Calculated properties

crystal; space group; case; method; remark; result
dissociation of adsorbed CH₃CH(CH₃)NCHCHN into adsorbed CH₃CH(CH₃)NCHCH and N on the Ni/Si-terminated NiSi(111) surface; -; -; optB88-vdW//rev-vdW-DF2; not checked against measurements; reaction energy (each species adsorbed separately) -0.69 eV
(100) silicon with a 2×1 dimer reconstruction and every dimer atom singly F-terminated; -; "etch step (*Si)2SnF2 + F2(g) → (*Si)SnF3 + *SiF (F2 breaking the Sn-Si back bond; once the site has reacted with 1 F2; Sn in place of the reacting Si atom), cell area 1.18 nm²"; r²SCAN+rVV10; not checked against measurements; reaction energy (from the separated reactants to the product) -6.56 eV
non-crystalline InGaZnO₄; -; "O vacancy (charge +1; the missing O was bonded to 1 Ga and 3 Zn; nearest metals Ga at 1.6 Å, Zn at 2.0 Å, Zn at 2.7 Å, Zn at 2.8 Å and Ga at 3.6 Å)"; hybrid DFT (HSE06); "not checked against measurements; a learned potential made the glass"; energy relative to the mean of the two neighbouring charge states (positive if this form is never stable) 0.62 eV
bare GaAs(110) slab; -; etch step HCl(g) → Cl (on 1 Ga) + H (on 1 As) (HCl splitting its H-Cl bond, starting over Ga and As), cell area 1.35 nm²; r²SCAN+rVV10; its k-points omit Γ, so the gap may be too wide; "highest occupied level of the slab (before the step, relative to vacuum) -5.55 eV; lowest unoccupied level of the slab (before the step, relative to vacuum) -3.87 eV"
CF adsorbed on hydroxylated α-quartz SiO₂(0001) with 9.7 geminal OH groups per nm²; -; adsorbed as the whole molecule, 0.70 per square nanometre; ωB97M-V//r²SCAN+rVV10; "the same calculation in r2SCAN+rVV10 missed its lab check; at best metastable, as a reacted form is lower in r2SCAN+rVV10"; adsorption energy (negative if bound) 0.00 eV
loss of I⁺ from gas-phase InClI₂⁺ leaving neutral InClI; -; -; ωB97M-V//ωB97X-D3(BJ); not checked against measurements; dissociation energy at 0 K 3.31 eV
the reaction cyclo[CH(SiH3)CHCHCHCH]* → (Cp)* + SiH3* on Si/Ti-terminated C54-TiSi2(131) (axes a < b < c); -; -; optB88-vdW//rev-vdW-DF2; the same calculation in rev-vdW-DF2 missed its lab check; "activation barrier from the adsorbed reactant 0.64 eV; energy of the transition state relative to the gas-phase reactant -1.55 eV"
MgO; Fm-3m; P on O's site, charge +2, spin 1/2, about C2 symmetry, nucleus: O with 1 P at 1.74 Å and 4 Mg at 2.07 to 2.26 Å, 1.74 Å from the atom with the most spin; r²SCAN on HSE06 geometries; this charge is never the stable one; "quadrupole coupling eQVzz/h of ¹⁷O -8.88 MHz; net spin on the atom (in its Voronoi cell) 0.043 electrons"
gaseous OsO2F2; -; name: difluorodioxoosmium; binary-encounter-Bethe (BEB) theory on Hartree-Fock orbitals with an ωB97M-V threshold; "not checked against measurements; Hartree-Fock's electronic state may differ from DFT's"; "electron-impact ionization rate coefficient (Maxwellian electrons, kT = 2 eV) 4.3e-17 m³/s; electron-impact ionization rate coefficient (Maxwellian electrons, kT = 3 eV) 4.8e-16 m³/s; electron-impact ionization rate coefficient (Maxwellian electrons, kT = 5 eV) 4.5e-15 m³/s; electron-impact ionization rate coefficient (Maxwellian electrons, kT = 10 eV) 3.4e-14 m³/s"
amorphous In-Ga-Zn-O (In:Ga:Zn = 1:1:2); -; "O atom (bonded to 1 In and 3 Zn; 2.85 Å from the defect) at an O vacancy holding one H (charge +1; as H on metal; the missing O was bonded to 2 Ga and 1 Zn; nearest metals Ga at 1.7 Å, Ga at 1.9 Å, Zn at 2.0 Å, In at 3.2 Å and Zn at 3.4 Å)"; LAK on r²SCAN geometries; "such values missed their lab check; a learned potential made the glass; the sign means little, as η is near 1"; quadrupole coupling C_Q of ¹⁷O -1.87 MHz
SrHfO₃ crystallized in a perovskite lattice; -; (110) thin film, 0% in-plane biaxial strain, P-1, pseudocubic setting with a ≤ b, single domain, clamped cell, 0 K; DFT-LDA; not checked against measurements; "permittivity between fields of ±1 MV/cm (normal to the film) 28.6; polarization induced by 1 MV/cm (normal to the film) 2.45 μC/cm²; energy density stored at 1 MV/cm (normal to the film) 1.23 J/cm³"
Pd₂As; Cmc2₁, no. 36; r2SCAN-optimized geometry with lattice parameters a < c < b; hybrid DFT (HSE06); -; "product ρλ of resistivity and mean free path (constant mean free path, along a) 27.8 ×10⁻¹⁶ Ω m²; product ρλ of resistivity and mean free path (constant mean free path, along b) 26.2 ×10⁻¹⁶ Ω m²; product ρλ of resistivity and mean free path (constant mean free path, along c) 28.7 ×10⁻¹⁶ Ω m²; product ρλ of resistivity and mean free path (constant mean free path, from the conductivity's mean over directions) 27.5 ×10⁻¹⁶ Ω m²"
short-circuited Pt(001)/PbTiO₃(001)/Pt(001) capacitor with a tetragonal P4mm film; -; 17 cation planes thick, ending in PbO, fcc Pt strained to fit the film, abrupt single-domain model, with Ca in place of all the outermost cations at its top interface, polarized away from the top interface, planes counted from the interface that the polarization points away from; r²SCAN+rVV10; not checked against measurements; "mean cation Bader charge in cation plane 1 1.58 e; mean cation Bader charge in cation plane 2 2.29 e; mean cation Bader charge in cation plane 3 1.43 e; mean cation Bader charge in cation plane 4 2.29 e; mean cation Bader charge in cation plane 5 1.43 e; mean cation Bader charge in cation plane 6 2.29 e"
gaseous Cu(hfac); -; name: (hexafluoroacetylacetonato)copper; ωB97M-V//ωB97X-D3(BJ); -; "change in the cation's energy on relaxing from the neutral's geometry -0.43 eV; change in the anion's energy on relaxing from the neutral's geometry -0.50 eV"
reaction Ru(CH2CHCHCH2)(PhEt)(g) + 12 (CH3)2NNH2(g) → Ru(s) + 12 CH3NCH2(g) + 12 HCN(g) + 20 H2(g); -; PhEt: ethylbenzene; RPBE//rev-vdW-DF2; this method missed its lab check, putting depositions too far uphill; "electronic reaction energy 16.66 eV; reaction free energy with each gas at 1 bar (200 °C) -10.74 eV; reaction free energy with each gas at 1 bar (300 °C) -15.23 eV; reaction free energy with each gas at 1 bar (400 °C) -19.79 eV"
Re₇B₃; P6₃mc, no. 186; relaxed using the r2SCAN functional; LAK + Boltzmann transport with a constant mean free path; the same calculation in r2SCAN missed its lab check; "apparent carrier density from the size of the mean Hall coefficient at 295 K 7.30 ×10²² cm⁻³; Hall mobility at 295 K per nm of mean free path 0.531 cm²/(V s)"
RhAl; Pm-3m; Zr on Al's site at the antiphase boundary on (110), with a shift of 1/2[1-11], after sliding sideways from the ideal structure; DFT (r2SCAN); -; "Bader charge of Zr (on the site nearest the fault plane) 1.66 e; distance from Zr to its nearest atom (on the site nearest the fault plane) 2.59 Å; Bader charge of Zr (far from the fault) 1.69 e; distance from Zr to its nearest atom (far from the fault) 2.641 Å; relaxation volume (far from the fault) 9.8 Å³"
amorphous Ga-Zn oxide (Ga:Zn = 1:1); -; Zn atom (bonded to 4 O at 1.96 to 2.05 Å), defect-free, quenched sample 1; r²SCAN with semicore states; "such values missed their lab check; a learned potential made the glass"; quadrupole coupling C_Q of ⁶⁷Zn 22.2 MHz
tetragonal (P42/nmc) Hf0.75Zr0.25O2 with Ga on 6.25% of the cation sites and compensating vacancies on 1.56% of the O sites; -; stress-free, one quasi-random Hf23Zr7Ga2O63 cell; r²SCAN+rVV10; "not checked against measurements; the tetragonal cell is distorted, and is tetragonal only on average; the cell is held, and may deform if free"; mean optical permittivity 4.76
H-terminated AlN(0001) apart from the reaction site; -; "reaction Ga(CH3)3(g) + NH2* → NH(Ga(CH3)2)* + CH4(g) (exchange with a surface group; the two bonds swap partners) at a surface Al atom, H-covered to 0.75 monolayer, next to an H-covered Al, 1.00 nm² periodic surface cell"; r²SCAN+rVV10; "not checked against measurements; the surface rearranged as it relaxed"; "adsorption energy before reaction (negative if bound) -0.53 eV; reaction energy (from the separated reactants to the separated products) -1.33 eV; reaction energy (from the separated reactants to the adsorbed products, before desorption) -1.87 eV; desorption energy of the gaseous product 0.54 eV"
interstitially incorporated Mg in amorphous Ru₅₀Ta₅₀; -; largest interstitial voids as initial sites, relaxed, arithmetic mean over sites; PBEsol on r²SCAN geometries; "the same calculation in r2SCAN missed its lab check; a learned potential made the glass; other atoms move most in some hops; single hops understate the barrier to diffusion"; barrier of the easiest single hop 1.63 eV
single gas-phase pair of neutral Rb and Pb atoms; -; lowest state identified, atoms colliding head-on, vs. initial relative kinetic energy; scalar-relativistic r²SCAN; not checked against measurements; "distance of closest approach (at 300 eV) 0.984 Å; distance of closest approach (at 1000 eV) 0.729 Å; distance of closest approach (at 3000 eV) 0.528 Å"
wurtzite GaN with 8.33% Y on the cation sublattice; -; (0001) film, +1% epitaxial strain, one Ga₄₄Y₄N₄₈ SQS supercell; HSE06 on r²SCAN+rVV10 geometries; this method missed its lab check; theoretical band gap (counting any defect levels) 3.1 eV
clean (110) facet of rutile-structured TiO₂; -; etch step Br2(g) → Br (on 1 O) + Br (on 1 Ti) (Br2 breaking its Br-Br bond), 1.15 nm² supercell; r²SCAN+rVV10; "not checked against measurements; sensitive to the slab's thickness"; "activation barrier (from the adsorbed state) 0.93 eV; transition-state energy (relative to the separated reactants) 0.24 eV; reverse barrier 0.64 eV; overall barrier (largest rise from any state to a later one) 0.93 eV"
gas-phase reaction Si(NEtMe)(OMe)3 → Si(NEtMe)(OMe)2 + OMe; -; -; a collision-limit estimate on ωB97M-V//PBE0-D3(BJ); not checked against measurements; "log10 of an upper bound on the high-pressure rate constant in s⁻¹ (200 °C) -37.2; log10 of an upper bound on the high-pressure rate constant in s⁻¹ (300 °C) -27.3; log10 of an upper bound on the high-pressure rate constant in s⁻¹ (400 °C) -20.4"
nitrogen incorporated in place of oxygen in an amorphous In-Zn-O network (In-to-Zn ratio of 5 to 1); -; in place of an O atom that was bonded to Zn at 1.97 and 2.01 Å and In at 2.16 and 2.18 Å, Fermi level at the bottom of the conduction band, with 1/2 N₂ and 1/2 O₂ as references; DD-PBE0; "a learned potential made the glass; not checked against measurements, and a related check on crystals missed; one site in one model"; "formation energy (charge +1) 5.32 eV; formation energy (charge -1) 4.12 eV"
P21/c monoclinic phase of HfO₂ with Sn dopants occupying 3.12% of cation sites; -; zero external stress, random alloy modelled by one Hf₃₁SnO₆₄ SQS; HSE06 on r²SCAN+rVV10 geometries; not checked against measurements; "highest filled level relative to the polar Pca21 phase's (aligned at the anions) 0.05 eV; lowest empty level relative to the polar Pca21 phase's (aligned at the anions) -0.11 eV"
an isolated pair of neutral Si and Ba atoms; -; lowest electronic state found, relative to the separate atoms; scalar-relativistic CCSD(T); not checked against measurements; "interaction energy (1.2 Å apart) 75.82 eV; interaction energy (1.3 Å apart) 52.11 eV; interaction energy (1.4 Å apart) 35.33 eV; interaction energy (1.5 Å apart) 23.68 eV; interaction energy (1.6 Å apart) 15.69 eV; interaction energy (1.8 Å apart) 6.566 eV"
non-crystalline Ga-Zn oxide of metal composition Ga:Zn = 1:5; -; "O atom (of a hydroxyl; neighbours Zn at 1.93 Å (which has 4 O), Zn at 2.06 Å (4 O); H at 0.988 Å; 0.99 Å from the defect) at interstitial H (charge -1; as a hydroxyl; nearest metals Zn at 2.4 Å, Zn at 2.4 Å, Zn at 2.6 Å, Zn at 2.6 Å and Zn at 3.3 Å)"; HSE06 ΔSCF on r²SCAN geometries; "a learned potential made the glass; it may ionize in a larger cell; metals trap two of the electrons, and in HSE06 such forms are almost never as stable as charge +1; includes a lasting rearrangement of the glass; without the cell's charged background, about 0.2 eV higher per unit of positive charge"; core-level O 1s binding-energy shift (relative to its element's mean in the defect-free film) 0.41 eV
Cu2O(100) with 5.6 bridging OH per nm² (a model of copper's native oxide); -; "reaction [C6H6N]* + Hf(NMe2)4 → NMe2* + [C6H6N]Hf(NMe2)3 (Hf(NMe2)4 = tetrakis(dimethylamido)hafnium) at a full inhibitor layer of aniline (bound by aniline + OH* → C6H6N* + H2O; 4.2 per nm²), less one molecule per cell,, 1.43 nm² cell"; HSE06-D3(BJ)//r²SCAN+rVV10; "not checked against measurements; a higher saddle may lie on the way; an unconfirmed saddle"; "transition-state energy (relative to the separated reactants) 1.87 eV; activation barrier (from the adsorbed state) 2.87 eV"
monoclinic HfO₂; P2₁/c, no. 14; Sc_Hf defect, direction-averaged, q = -1, n_def = 1e20 cm⁻³, carrier-phonon scattering not included; HSE06 (partly with r²SCAN force constants) + T-matrix and Boltzmann transport; "the same calculation in r2SCAN missed its lab check on dopants that give free carriers; the defect's scattering is probably a little low; the host's anharmonic force constants fit less well than usual"; "lattice thermal conductivity at 300 K (free paths limited by boundaries to 20 nm) 5.07 W/(m K); lattice thermal conductivity at 300 K (free paths limited by boundaries to 100 nm) 7.85 W/(m K); lattice thermal conductivity at 300 K (free paths limited by boundaries to 1000 nm) 10.9 W/(m K)"
formation of the PF₃⁻ fragment ion from gas-phase RhH(PF₃)₄⁻ by neutral loss of RhH(PF₃)₃; -; -; ωB97M-V//ωB97X-D3(BJ); not checked against measurements; dissociation energy at 0 K 2.67 eV